First-principles data

Within PBEsol on HSE06 geometries, Mn$_{Si}$ in silicon (Si) (charge 0, spin 3/2, about C3v symmetry, nucleus: Si with 4 Si at 2.34 to 2.36 Å, 5.92 Å from the atom with the most spin, mean of 3 alike) (remark: may be spin-contaminated) is found to have a Voronoi spin population of the atom of 0.013 electrons. Within HSE06, V$_{Ga}$–N$_{As}$ in gallium arsenide (GaAs) (charge -2, spin 1/2, about C1 symmetry, nucleus: Ga with 4 As at 2.44 to 2.47 Å, 2.44 Å from the atom with the most spin) is found to have a Voronoi spin population of the atom of 0.009 electrons, a s contribution to the site's PAW-sphere spin magnetisation of -0.002 electrons, an atomic p spin population ρ$_p$ (PAW sphere) of 0.001 electrons and a d contribution to the site's PAW-sphere spin magnetisation of 0.005 electrons. N$_{Si}$ in β-silicon nitride (charge +2, spin 1/2, about Cs symmetry, nucleus: Si with 4 N at 1.73 to 1.75 Å, 3.35 Å from the atom with the most spin, mean of 2 alike) was studied in HSE06, where its Voronoi spin population of the atom equals 0.000 electrons and its d contribution to the site's PAW-sphere spin magnetisation equals 0.001 electrons. H$_{i}$–N$_{O}$ in m-hafnium oxide (charge -1, spin 1/2, on the O site with 3 Hf at a mean 2.08 Å, about C1 symmetry, nucleus: Hf with 6 O at 2.11 to 2.25 Å, 1 N at 2.15 Å and 1 H at 2.39 Å, with the most spin) was studied in PBEsol on HSE06 geometries (remark: this charge is never the stable one), where its Voronoi spin population of the atom equals 0.197 electrons.